Simulation summary

Task: estimate the r2SCAN+rVV10 result for N adsorbed on clean Cu(110), coverage 5.6 nm⁻² (0.72 nm² surface cell) (remark: a rebuilt layer, which a real surface needn't reach; from a provisional projection).
Answer: ⟨ICOHP⟩ of N–Cu bonds, added N bound to 4 Cu -3.30 eV and avg. N-Cu bond order from ICOBI, added N on 4 Cu 0.42